| Compound | Space group | Case | Functional | Remark | Result |
|---|---|---|---|---|---|
| orthorhombic Ca3Ge | Cmcm | - | r²SCAN | - | ρ × λ (worst axis) 224 ×10⁻¹⁶ Ω m²; transport spin polarization P_t 93 % |
| tetragonal TiV5Sn2 | P-4m2 | - | r2SCAN + SOC | - | orbital moment of Ti with magnetisation in the [−0.18 −0.18 1] direction -0.012 μ_B; orbital moment of Ti with magnetisation in the [1 1 0.35] direction -0.008 μ_B |
| hexagonal Hf3Fe2In3 | P-62m | - | r2SCAN + SOC | - | magnetocrystalline anisotropy constant 1.22 MJ/m³; MAE 0.58 meV per magnetic atom |
| tetragonal MnFe2Rh3 | P4/mmm | - | r2SCAN + SOC | - | orbital moment μ_L of Mn for spins parallel to the c axis 0.014 μ_B; orbital moment μ_L of Fe for spins parallel to the c axis 0.061 μ_B; Mn orbital magnetic moment (spin quantization axis along a) 0.016 μ_B; Fe orbital magnetic moment (spin quantization axis along a) 0.062 μ_B |
| Ba3NiO4 | R-3 | - | r2SCAN+U | - | energy separation to the next valence band of the same spin 0.00 eV |
| trigonal BaMnTeO6 | P312 | - | r2SCAN + SOC | - | orbital moment of Mn with magnetisation in the [0.06 0 1] direction -0.015 μ_B; orbital moment of Mn with magnetisation in the [1 0 −0.04] direction -0.016 μ_B |
| monoclinic Cs4AgAuF | P2_1/m | - | r²SCAN | - | principal EFG component V_zz at the Au site -3.80 ×10²¹ V/m²; EFG asymmetry parameter η at the Au site 0.68; abs(C_Q) for Au 50.2 MHz; highest NQR transition frequency for Au 27.0 MHz |
| tetragonal Fe2NiPdN | P4/mmm | - | r2SCAN + SOC | - | orbital moment μ_L of Fe for spins parallel to the c axis 0.058 μ_B; orbital moment μ_L of Pd for spins parallel to the c axis 0.036 μ_B; Fe orbital magnetic moment (spin quantization axis along a) 0.046 μ_B |
| ZnInGaO4 | R3m | W on In's site | r2SCAN with HSE06 band edges | further charges may be stable | zero-phonon energy for hole capture at a centre of charge +2 2.07 eV |
| IrSb3 | Im-3 | at 600 K | r²SCAN | - | phonon frequency at which cumulative κ_lat reaches 50% of the total 42 cm^-1; phonon frequency at which cumulative κ_lat reaches 90% of the total 109 cm^-1 |
| trigonal PbAs2O6 | P-31m | v_{Pb} | r2SCAN with HSE06 band edges | - | ZPL (e⁻ capture at q = -1) 3.53 eV; d_FC (electron capture, initial charge state -1) 1.29 eV; average phonon energy ⟨ħω⟩ for electron trapping at a defect of charge -1 63 meV; lower limit on the Huang–Rhys factor for electron capture by a center of charge -1 20.5; classical barrier for nonradiative electron capture in the -1 charge state 0.97 eV; luminescence band maximum for radiative capture of an electron by the defect with charge -1 2.24 eV |
| orthorhombic Ni8PtGe2 | Immm | - | r²SCAN | - | principal EFG component V_zz at the Pt site 6.28 ×10²¹ V/m²; EFG asymmetry parameter η at the Pt site 0.61 |
| monoclinic NiMn4O8 | C2/m | - | r2SCAN+U shifted to the HSE06 gap | - | threshold energy for direct absorption of 10 per micrometer 4.11 eV |
| orthorhombic CsHgPdF5 | Imma | - | r²SCAN | - | abs(C_Q) for Hg 126 MHz; highest NQR transition frequency for Hg 65.5 MHz |
| cubic Ba2PtZrO6 | Fm-3m | La_{Ba}, in the growth environment that most promotes this defect | r2SCAN with HSE06 band edges | further charges may be stable | formation energy at the VBM for charge state +1 -1.04 eV; formation energy at the VBM for charge state 0 1.67 eV |
| tetragonal NbAs(001)/tetragonal Pd4S(001) | - | - | r2SCAN+rVV10 | the work of separation and contact potential missed their lab checks | separation work 2.39 J/m2; contact potential difference -0.31 eV |
| monoclinic Lu2Os2Si2C | C2/m | - | r²SCAN | - | abs(C_Q) for Os 341 MHz; highest NQR transition frequency for Os 178 MHz |
| LaRhBr | R-3m | - | r2SCAN+rVV10 | - | principal EFG component V_zz at the Rh site 3.35 ×10²¹ V/m²; EFG asymmetry parameter η at the Rh site 0.00 |
| orthorhombic Ag14AuGa | Amm2 | Au-197 Mossbauer data | r²SCAN | - | Au quadrupole splitting 0.59 mm/s; principal EFG component V_zz at the Au site 4.84 ×10²¹ V/m²; EFG asymmetry parameter η at the Au site 0.98 |
| triclinic CuPdS4 | P-1 | - | r2SCAN+rVV10 | - | orbital-resolved DOS at E_F for Cu 3d (eV⁻¹ per Cu atom) 0.43; orbital-resolved DOS at E_F for Pd 4d (eV⁻¹ per Pd atom) 0.18; orbital-resolved DOS at E_F for S 3p (eV⁻¹ per S atom) 0.32 |
| InNbO4 | C2/m | F on O's site, site 4i at 0.13 0 0.99 | r2SCAN with HSE06 band edges | further charges may be stable | donor level (+/0) below E_c 0.91 eV |
| EuZn2PN4 | I-42m | - | r²SCAN | - | total density of states (TDOS) at E_F 0.48 per eV per atom; bare Sommerfeld coefficient 8.96 mJ/(mol K²) |
| TaCoRhGa | F-43m | - | r²SCAN | - | Curie point 163 K; mean-field estimate of the ordering temperature 179 K; Weiss constant θ 179 K; magnon bandwidth 58 meV; magnon stiffness constant D 273 meV Å²; exchange stiffness parameter 3.9 pJ/m |
| monoclinic Sr8PtSi2O14 | C2 | Al_{Si}, in the growth environment that most promotes this defect | r2SCAN with HSE06 band edges | further charges may be stable | formation energy at the VBM for charge state 0 0.27 eV |